Simulation summary

| crystal | space group | system | theory | average DOS within approximately ±0.2 eV of the Fermi level [states/eV per atom] |
|---|---|---|---|---|
| orthorhombic Ti2CoNiSi2 (100) | Pmn21, orthorhombic | 7.3 Å thick | PW91 | 1.061 |